First-principles data

## monoclinic GdO₈RbSe₂ (#12)
DFT (r2SCAN) results
electron band mass: 0.73 m_0

## orthorhombic CaMg₁₄O₁₆Ti (#47)
r²SCAN+U results
electron band mass: 0.37 m_0

## trigonal ordered Rb₀.₅K₁.₅SeO₄ (#164)
DFT (r2SCAN) results
electron band mass: 0.54 m_0

## tetragonal Cl₅In₄Tl (#87)
r²SCAN+rVV10 results
electron band mass: 0.32 m_0

## monoclinic HoNa₃S₆Tm₂ (#12)
DFT (r2SCAN) results
electron band mass: 0.54 m_0

## tetragonal CeCl₂NdO₂ (#99)
r²SCAN+U results
electron band mass: 2.00 m_0

## monoclinic Ba₂GeSb₂ (#14)
r²SCAN+rVV10 results
electron band mass: 0.51 m_0

## orthorhombic H₂KO₆P₂V (#36)
r²SCAN+U results
electron band mass: 4.20 m_0

## orthorhombic AgF₅Ti (#71)
DFT (r2SCAN) results
electron band mass: 3.10 m_0

## C12H28BrN (I-4)
r²SCAN+rVV10 results
electron band mass: 0.96 m_0

## monoclinic Ce₂Li₃Se₆U (#12)
DFT (r2SCAN) results
electron band mass: 0.57 m_0

## rhombohedral As₂CdCs₂K₂ (#166)
r²SCAN+rVV10 results
electron band mass: 0.30 m_0